At the EAM (force field) level, Ta3W2Mo (P4/mmm) (remark: without LO-TO splitting) shows a top optical phonon of 203 cm⁻¹.